First-principles data

Crystal  System  Functional  Remark  Adsorption energy of the reacted state relative to the gas-phase molecule (negative if exothermic) [eV]
CF2/a-SiO2 (dried surface, strained exposed Si, 1.4 free OH nm⁻²)  coverage 0.69 per nm², reacted: its C on 1 O and 1 Si, inserted into a surface bond, and in the surface 1 Si-O bond opened  RPBE-D3//r2SCAN+rVV10  the same calculation in r2SCAN+rVV10 missed its lab check; one small patch, and a learned potential made the glass; the surface is metastable, as it has a lower form; other products may be lower  -2.46
MoCl5 on bare C-type (bixbyite) Y2O3(111)  coverage 0.52 per nm², reacted: split into MoCl4 (on O and Y) and Cl (on Y), 1 Mo-Cl bond opened  rev-vdW-DF2//r2SCAN+rVV10  not checked against measurements; other products may be lower  -4.11
HF adsorbed at the bare (1-102) face of α-Al2O3  coverage 0.82 per nm², reacted: split into F (on Al) and H (on O), 1 F-H bond opened  RPBE-D3//r2SCAN+rVV10  not checked against measurements  -2.01
N2O on clean Si(100)-p(2×2) with buckled dimers  coverage 0.85 per nm², reacted: split into N2 (unbound) and O (on Si), 1 N-O bond opened  rev-vdW-DF2//r2SCAN+rVV10  the same calculation in r2SCAN+rVV10 missed its lab check; other products may be lower  -4.03
HF on hydroxylated monoclinic HfO2(001) with 7.6 bridging OH per nm²  coverage 0.95 per nm², reacted: split into F (on Hf) and H (on O), 1 F-H bond opened  ωB97M-V//r2SCAN+rVV10  not checked against measurements; other products may be lower  -1.65
Sn(NMe2)4 adsorbed on amorphous InGaZnO4 with 6.9 OH per nm²  coverage 0.86 per nm², reacted: SnC8H25N4 (with H from the surface, on Ga and O)  ωB97M-V//r2SCAN+rVV10  not checked against measurements; one small patch, and a learned potential made the glass; the surface is metastable, as it has a lower form; other products may be lower  -2.52
PhSH adsorbed on bare Ru(0001)  coverage 0.99 per nm², reacted: split into C6H5S (on Ru) and H (on Ru), 1 S-H bond opened  rev-vdW-DF2  the same calculation in r2SCAN+rVV10 missed its lab check; other products may be lower  -4.63
H2Se adsorbed on β-Si3N4(0001) with 6.0 NH2 and 6.0 NH per nm²  coverage 0.67 per nm², reacted: split into SeH (unbound) and H (on N), 1 Se-H bond opened  HSE06-D3//r2SCAN+rVV10  not checked against measurements; other products may be lower  -0.51
SiMe3Cl adsorbed on bare monoclinic ZrO2(-111)  coverage 0.75 per nm², reacted: split into SiC3H9 (on O) and Cl (on Zr), 1 Si-Cl bond opened  RPBE-D3//r2SCAN+rVV10  not checked against measurements; other products may be lower  -1.95
HF adsorption on clean P4_2/mnm TiO2(110)  coverage 0.87 per nm², reacted: split into F (on Ti) and H (on O), 1 F-H bond opened  rev-vdW-DF2//r2SCAN+rVV10  not checked against measurements; depends on the slab's thickness  -1.48
W(110) with adsorbed H2O2 and no other surface species or termination layer  coverage 0.88 per nm², reacted: split into 2 × OH (on W), 1 O-O bond opened  rev-vdW-DF2  the same calculation in r2SCAN+rVV10 missed its lab check; other products may be lower  -6.04
HF adsorbed on bare rutile SnO2(110)  coverage 0.78 per nm², reacted: split into F (on Sn) and H (on O), 1 F-H bond opened  r2SCAN+rVV10  not checked against measurements; depends on the slab's thickness  -2.29